First-principles data

Hf3ZrO8 (I-42m) / DFT (r2SCAN) / cohesive energy E_c including the spin-orbit interaction: 7.60 eV atom⁻¹
Ta9VO25 (I-4) / DFT (r2SCAN) / cohesive energy E_c including the spin-orbit interaction: 7.14 eV atom⁻¹